- TlAgMgCl6 [P312]: optB86b-vdW formation energy from the elements -1.19 eV/atom
- AlKSi [No. 109]: r2SCAN formation energy from the elements 0.13 eV/atom
- LiGe₂N₃ [No. 36]: r2SCAN formation energy from the elements -0.38 eV/atom
- Ni5ZnSe [P4/mmm]: r2SCAN formation energy from the elements -0.11 eV/atom
- ZnBa₂O₂Br₂ [No. 12]: r2SCAN+rVV10 formation energy from the elements -2.43 eV/atom
- RhK₂P₂ [No. 63]: r2SCAN+rVV10 formation energy from the elements -0.40 eV/atom
- NbW2MoS8 [Pmm2]: vdW-DF3-opt2 formation energy from the elements -0.98 eV/atom
- BeCo [No. 221]: PBE formation energy from the elements -0.30 eV/atom
- CdBeSiP₄ [No. 82]: r2SCAN+rVV10 formation energy from the elements -0.15 eV/atom
- GaFe₂CuTe₄ [No. 121]: r2SCAN+rVV10 formation energy from the elements -0.13 eV/atom
- Mo₂RbSbO₈ [No. 13]: r2SCAN formation energy from the elements -2.00 eV/atom
- SnPbS₂ [No. 26]: r2SCAN formation energy from the elements -0.58 eV/atom
- RuScLiGe [No. 216]: r2SCAN formation energy from the elements -0.47 eV/atom
- GaIrGe [No. 216]: r2SCAN formation energy from the elements -0.30 eV/atom
- ZrCl3 [P63/mcm]: r2SCAN+rVV10 formation energy from the elements -2.10 eV/atom; vs measured: ZrCl3 (ZrI3 type): formation enthalpy = -1.84 eV/atom
- Al₂RhOs [No. 225]: r2SCAN formation energy from the elements -0.83 eV/atom
- AlB [No. 194]: r2SCANh formation energy from the elements 0.01 eV/atom
- IrLi [No. 187]: PBEsol formation energy from the elements -0.19 eV/atom
- AuOBr [No. 14]: r2SCAN+D4 formation energy from the elements -0.14 eV/atom
- Fe₂LiP₂ [No. 139]: PBE formation energy from the elements -0.63 eV/atom
- B2SO6 [C2]: r2SCAN+rVV10 formation energy from the elements -1.97 eV/atom
- gold(I) fluoride [No. 194]: r2SCAN formation energy from the elements -0.44 eV/atom
- HgRaTeS [No. 186]: vdW-DF-cx formation energy from the elements -0.95 eV/atom
- SnMgYH [No. 187]: r2SCAN formation energy from the elements -0.48 eV/atom